Computed values

SiMe3(NMe2) adsorbed on TiN(111), with a full layer of O in the places of the next N, intact molecule, surface coverage 1.08 nm^-2 / r²SCAN+rVV10 (remark: an idealized termination; a bond of the surface opens) / shortest adsorbate–surface N–Ti distance: 2.11 Å / largest change in Si-N bond length on adsorption: 0.107 Å / largest change in C-N bond length on adsorption: 0.043 Å / largest change in Si-C bond length on adsorption: -0.017 Å